DFT results

| Compound | Symmetry | Method | Result |
|---|---|---|---|
| Ca2IrPtSn4 | Amm2 | r²SCAN | ε2 at 3 eV excluding the intraband (Drude) term 14; ε2 at 5 eV excluding the intraband (Drude) term 7.9 |
| tetragonal Ta2Nb3In | #123 | r²SCAN | ε2 at 0.5 eV excluding the intraband (Drude) term 71; ε2 at 0.75 eV excluding the intraband (Drude) term 60; ε2 at 1 eV excluding the intraband (Drude) term 55; ε2 at 1.25 eV excluding the intraband (Drude) term 41; ε2 at 1.5 eV excluding the intraband (Drude) term 32; ε2 at 2 eV excluding the intraband (Drude) term 24 |
| orthorhombic Y3Ag | #62 | r²SCAN | ε2 at 3 eV excluding the intraband (Drude) term 7.2; ε2 at 5 eV excluding the intraband (Drude) term 3.6 |
| rhombohedral BaSn3 | #166 | r²SCAN | ε2 at 3 eV excluding the intraband (Drude) term 12; ε2 at 5 eV excluding the intraband (Drude) term 5.6 |
| La2In5Sn | Pbam | r²SCAN | ε2 at 3 eV excluding the intraband (Drude) term 7.9; ε2 at 5 eV excluding the intraband (Drude) term 7.8 |
| tetragonal SrCaPd5Ge2 | #123 | r²SCAN | ε2 at 0.5 eV excluding the intraband (Drude) term 56; ε2 at 0.75 eV excluding the intraband (Drude) term 41; ε2 at 1 eV excluding the intraband (Drude) term 28; ε2 at 1.25 eV excluding the intraband (Drude) term 25; ε2 at 1.5 eV excluding the intraband (Drude) term 16; ε2 at 2 eV excluding the intraband (Drude) term 15 |
| rhombohedral Ca3Mg2Cu7 | #166 | r²SCAN | ε2 at 0.5 eV excluding the intraband (Drude) term 153; ε2 at 0.75 eV excluding the intraband (Drude) term 60; ε2 at 1 eV excluding the intraband (Drude) term 26; ε2 at 1.25 eV excluding the intraband (Drude) term 13; ε2 at 1.5 eV excluding the intraband (Drude) term 7.4; ε2 at 2 eV excluding the intraband (Drude) term 6.2 |
| tetragonal MgNi2Al3 | #123 | r²SCAN | ε2 at 3 eV excluding the intraband (Drude) term 15; ε2 at 5 eV excluding the intraband (Drude) term 6.5 |
| monoclinic K5Pb2S5 | #12 | r2SCAN+rVV10 | ε2 at 0.5 eV excluding the intraband (Drude) term 0.00; ε2 at 0.75 eV excluding the intraband (Drude) term 0.02; ε2 at 1 eV excluding the intraband (Drude) term 4.3; ε2 at 1.25 eV excluding the intraband (Drude) term 8.8; ε2 at 1.5 eV excluding the intraband (Drude) term 0.68; ε2 at 2 eV excluding the intraband (Drude) term 2.2 |
| orthorhombic Ti2Rh | #63 | r²SCAN | ε2 at 3 eV excluding the intraband (Drude) term 18; ε2 at 5 eV excluding the intraband (Drude) term 10 |
| rhombohedral Sr4Pt2Ag | #166 | r²SCAN | ε2 at 3 eV excluding the intraband (Drude) term 8.1; ε2 at 5 eV excluding the intraband (Drude) term 4.1 |
| monoclinic La6Ge3TeSe2 | #12 | r2SCAN+rVV10 | ε2 at 0.5 eV excluding the intraband (Drude) term 18; ε2 at 0.75 eV excluding the intraband (Drude) term 14; ε2 at 1 eV excluding the intraband (Drude) term 13; ε2 at 1.25 eV excluding the intraband (Drude) term 12; ε2 at 1.5 eV excluding the intraband (Drude) term 11; ε2 at 2 eV excluding the intraband (Drude) term 7.3 |
| SrAu2Sn | P63/mmc | r²SCAN | ε2 at 3 eV excluding the intraband (Drude) term 9.8; ε2 at 5 eV excluding the intraband (Drude) term 4.4 |
| tetragonal SrCuSi3 | #107 | r²SCAN | ε2 at 0.5 eV excluding the intraband (Drude) term 35; ε2 at 0.75 eV excluding the intraband (Drude) term 19; ε2 at 1 eV excluding the intraband (Drude) term 15; ε2 at 1.25 eV excluding the intraband (Drude) term 17; ε2 at 1.5 eV excluding the intraband (Drude) term 21; ε2 at 2 eV excluding the intraband (Drude) term 20 |
| hexagonal SRO | #194 | r²SCAN | ε2 at 3 eV excluding the intraband (Drude) term 1.6; ε2 at 5 eV excluding the intraband (Drude) term 6.1 |
| Y2Ag15Zn2 | R-3m | r²SCAN | ε2 at 0.5 eV excluding the intraband (Drude) term 150; ε2 at 0.75 eV excluding the intraband (Drude) term 59; ε2 at 1 eV excluding the intraband (Drude) term 32; ε2 at 1.25 eV excluding the intraband (Drude) term 19; ε2 at 1.5 eV excluding the intraband (Drude) term 12; ε2 at 2 eV excluding the intraband (Drude) term 7.3 |
| tetragonal LaNiRhB2C | #119 | r²SCAN | ε2 at 0.5 eV excluding the intraband (Drude) term 11; ε2 at 0.75 eV excluding the intraband (Drude) term 17; ε2 at 1 eV excluding the intraband (Drude) term 24; ε2 at 1.25 eV excluding the intraband (Drude) term 25; ε2 at 1.5 eV excluding the intraband (Drude) term 25; ε2 at 2 eV excluding the intraband (Drude) term 18 |
| hexagonal Ta3SnB2 | #194 | r²SCAN | ε2 at 3 eV excluding the intraband (Drude) term 15; ε2 at 5 eV excluding the intraband (Drude) term 14 |
| hexagonal Ni2Zn3In | #191 | r²SCAN | ε2 at 0.5 eV excluding the intraband (Drude) term 50; ε2 at 0.75 eV excluding the intraband (Drude) term 21; ε2 at 1 eV excluding the intraband (Drude) term 12; ε2 at 1.25 eV excluding the intraband (Drude) term 6.4; ε2 at 1.5 eV excluding the intraband (Drude) term 5.3; ε2 at 2 eV excluding the intraband (Drude) term 15 |
| orthorhombic ZrNiSi2 | #63 | r²SCAN | ε2 at 0.5 eV excluding the intraband (Drude) term 58; ε2 at 0.75 eV excluding the intraband (Drude) term 41; ε2 at 1 eV excluding the intraband (Drude) term 40; ε2 at 1.25 eV excluding the intraband (Drude) term 36; ε2 at 1.5 eV excluding the intraband (Drude) term 30; ε2 at 2 eV excluding the intraband (Drude) term 22 |
| orthorhombic Y2NiS | #63 | r²SCAN | ε2 at 3 eV excluding the intraband (Drude) term 6.3; ε2 at 5 eV excluding the intraband (Drude) term 4.8 |
| cubic MgCoRhGa | #216 | r²SCAN | ε2 at 3 eV excluding the intraband (Drude) term 8.5; ε2 at 5 eV excluding the intraband (Drude) term 8.9 |
| monoclinic Mg2Pd8Sn | #12 | r²SCAN | ε2 at 3 eV excluding the intraband (Drude) term 9.9; ε2 at 5 eV excluding the intraband (Drude) term 5.6 |
| tetragonal LaNi2Zn2 | #139 | r²SCAN | ε2 at 3 eV excluding the intraband (Drude) term 12; ε2 at 5 eV excluding the intraband (Drude) term 4.4 |